Simulation summary

When the (11-20) face of Cu6Al (#166) (3.9 Å thick film) is calculated with PET-OMat-S (machine-learned potential), the surface energy is 1.6 J/m².